Calculated properties

amorphous phase of In-Ga-Zn-O with 3:2:1 cation stoichiometry, In atom (with a share of the trapped electrons; neighbours O at 2.12, 2.18, 2.20 and 2.32 Å; nearest metal Ga at 2.68 Å; 2.12 Å from the defect) at an O vacancy (charge 0; the missing O was bonded to 2 In, 1 Ga and 1 Zn; nearest metals Ga at 1.5 Å, In at 2.1 Å, In at 2.6 Å, Zn at 2.9 Å and Zn at 3.0 Å) by HSE06 ΔSCF on r2SCAN geometries (remark: not checked against measurements; a learned potential made the glass) → ΔBE(In 3d) relative to the In mean in the defect-free film -0.44 eV
amorphous ternary oxide containing indium and zinc in a mole ratio of 1 to 2, In atom (with a share of the trapped electrons; neighbours O at 2.14, 2.20, 2.22, 2.30 and 2.53 Å; nearest metal In at 2.93 Å; 2.17 Å from the defect) at an O vacancy holding one H (charge -1; as H on metal; the missing O was bonded to 2 In and 2 Zn; nearest metals In at 1.9 Å, Zn at 2.1 Å, Zn at 2.1 Å, In at 2.2 Å and Zn at 3.5 Å) by HSE06 ΔSCF on r2SCAN geometries (remark: not checked against measurements; a learned potential made the glass; it may ionize in a larger cell; metals trap two of the electrons, and in HSE06 such forms are almost never as stable as charge +1; without the cell's charged background, about 0.2 eV higher per unit of positive charge) → ΔBE(In 3d) relative to the In mean in the defect-free film -0.88 eV
amorphous In-Ga oxide (In:Ga = 1:1), In atom (with a share of the trapped electrons; neighbours O at 2.11, 2.18, 2.22 and 2.32 Å; nearest metal In at 2.96 Å; 2.6 Å from the defect) at interstitial H (charge -1; as a hydroxyl; nearest metals Ga at 2.4 Å, In at 2.5 Å, In at 2.6 Å, Ga at 3.1 Å and In at 3.2 Å) by r2SCAN ΔSCF (remark: not checked against measurements; a learned potential made the glass; metals trap two of the electrons, and in HSE06 such forms are almost never as stable as charge +1; includes a lasting rearrangement of the glass; without the cell's charged background, about 0.2 eV higher per unit of positive charge) → ΔBE(In 3d) relative to the In mean in the defect-free film -0.28 eV
amorphous phase of In-Ga-Zn-O with 5:1:3 cation stoichiometry, In atom (neighbours O at 2.14, 2.14, 2.14, 2.26, 2.33 and 2.45 Å; nearest metal Zn at 3.06 Å; 2.08 Å from the defect) at an O vacancy (charge +2; the missing O was bonded to 2 In and 2 Zn; nearest metals In at 2.1 Å, Zn at 2.4 Å, In at 2.5 Å, Zn at 2.7 Å and Zn at 2.9 Å) by LAK ΔSCF on r2SCAN geometries (remark: not checked against measurements; a learned potential made the glass; includes a lasting rearrangement of the glass; without the cell's charged background, about 0.2 eV higher per unit of positive charge) → ΔBE(In 3d) relative to the In mean in the defect-free film 0.30 eV
InP (indium(III) phosphide), P_In–Se_P pair, charge +1, atom: In with 3 P at 2.52 to 2.55 Å and 1 Se at 2.62 Å, 2.6 Å from the defect by PBEsol ΔSCF on r2SCAN geometries (remark: such values missed their lab check, which had only other elements; one k-point can split like atoms by about 0.3 eV) → ΔBE(In 3d) vs. defect-free bulk 0.28 eV
amorphous InGaZnO4 (cooled at 3 K/ps), In atom (with a share of the trapped electrons; neighbours O at 2.07, 2.12 and 2.13 Å; nearest metal In at 2.86 Å; 1.89 Å from the defect) at an O vacancy (charge 0; the missing O was bonded to 2 In and 2 Zn; nearest metals In at 1.9 Å, In at 1.9 Å, Zn at 2.2 Å, Zn at 2.3 Å and Ga at 3.4 Å) by LAK ΔSCF on r2SCAN geometries (remark: not checked against measurements; a learned potential made the glass) → ΔBE(In 3d) relative to the In mean in the defect-free film -0.08 eV
amorphous phase of In-Ga-Zn-O with 4:1:1 cation stoichiometry, In atom (with a share of the trapped electrons; neighbours O at 2.06, 2.21, 2.25 and 2.29 Å; nearest metal In at 2.87 Å; 1.88 Å from the defect) at an O vacancy (charge 0; the missing O was bonded to 3 In and 1 Zn; nearest metals In at 1.9 Å, In at 2.2 Å, Zn at 2.5 Å, In at 2.6 Å and Ga at 3.2 Å) by HSE06 ΔSCF on r2SCAN geometries (remark: not checked against measurements; a learned potential made the glass) → ΔBE(In 3d) relative to the In mean in the defect-free film -0.67 eV
am-In2O3, In atom (with a share of the trapped electrons; neighbours O at 2.14, 2.17, 2.19, 2.21 and 2.32 Å; nearest metal In at 3.00 Å; 2.94 Å from the defect) at interstitial H (charge -1; as a hydroxyl; nearest metals In at 2.3 Å, In at 2.6 Å, In at 2.7 Å, In at 2.9 Å and In at 3.0 Å) by r2SCAN ΔSCF (remark: not checked against measurements; a learned potential made the glass; metals trap two of the electrons, and in HSE06 such forms are almost never as stable as charge +1; includes a lasting rearrangement of the glass; without the cell's charged background, about 0.2 eV higher per unit of positive charge) → ΔBE(In 3d) relative to the In mean in the defect-free film 0.04 eV
amorphous ternary oxide containing indium and gallium in a mole ratio of 1 to 2, In atom (with a share of the trapped electrons; neighbours O at 2.13 and 2.17 Å; nearest metal Ga at 2.98 Å; 1.79 Å from the defect) at an O vacancy (charge 0; the missing O was bonded to 2 In and 2 Ga; nearest metals In at 1.8 Å, Ga at 2.1 Å, Ga at 2.1 Å, In at 2.6 Å and Ga at 3.3 Å) by LAK ΔSCF on r2SCAN geometries (remark: not checked against measurements; a learned potential made the glass) → ΔBE(In 3d) relative to the In mean in the defect-free film -0.31 eV
amorphous phase of In-Ga-Zn-O with 2:3:1 cation stoichiometry, In atom (with a share of the trapped electrons; neighbours O at 2.10, 2.12 and 2.15 Å; nearest metal In at 2.72 Å; 2.02 Å from the defect) at an O vacancy (charge 0; the missing O was bonded to 3 In; nearest metals In at 1.8 Å, In at 2.0 Å, In at 2.5 Å, Zn at 3.4 Å and Ga at 3.5 Å) by HSE06 ΔSCF on r2SCAN geometries (remark: not checked against measurements; a learned potential made the glass) → ΔBE(In 3d) relative to the In mean in the defect-free film -0.27 eV
amorphous In-Zn oxide (In:Zn = 2:1), In atom (with a share of the trapped electrons; neighbours O at 2.07, 2.16, 2.26, 2.37 and 2.39 Å; nearest metal In at 2.94 Å; 6.71 Å from the defect) at an O vacancy holding one H (charge -1; as H on metal; the missing O was bonded to 3 In and 1 Zn; nearest metals In at 1.8 Å, In at 2.3 Å, Zn at 2.7 Å, In at 3.7 Å and In at 3.8 Å) by LAK ΔSCF on r2SCAN geometries (remark: not checked against measurements; a learned potential made the glass; it may ionize in a larger cell; metals trap two of the electrons, and in HSE06 such forms are almost never as stable as charge +1; without the cell's charged background, about 0.2 eV higher per unit of positive charge) → ΔBE(In 3d) relative to the In mean in the defect-free film -0.50 eV
amorphous phase of In-Ga-Zn-O with 3:1:1 cation stoichiometry, In atom (neighbours O at 2.07, 2.07, 2.11, 2.19 and 2.22 Å; nearest metal Zn at 3.06 Å; 2.64 Å from the defect) at interstitial H (charge +1; as a hydroxyl; nearest metals In at 2.6 Å, Ga at 2.7 Å, In at 2.7 Å, In at 2.8 Å and In at 2.8 Å) by HSE06 ΔSCF on r2SCAN geometries (remark: not checked against measurements; a learned potential made the glass; without the cell's charged background, about 0.2 eV higher per unit of positive charge) → ΔBE(In 3d) relative to the In mean in the defect-free film 0.13 eV